According to DFT (PBEsol), a neutral H interstitial in Nb3N2 in R-3c (40-atom cell, Nb-rich) has a defect formation energy of -0.11 eV. At the r2SCAN+rVV10 level, neutral Cr on the Y site (CrY) in monoclinic yttrium chromium manganese oxide Y2CrMnO6 in P21/c (40-atom cell, from the pure elements) (remark: not the ground state; doubtful: it includes the strain energy of another functional's geometry) shows a defect formation energy of 5.47 eV. At the HSE06 hybrid DFT level, the neutral H interstitial (H_{i}) in trigonal cesium molybdenum fluoride Cs2MoF6 in P-3m1 (27-atom cell, from the pure elements) (remark: doubtful: it includes the strain energy of another functional's geometry) shows a defect formation energy of 1.15 eV. According to DFT (PBEsol), a neutral missing Se atom (VSe) (site 2 of 2) in monoclinic Pb5S2Se2Te in Cm (30-atom cell, from the pure elements) has a defect formation energy of 2.12 eV.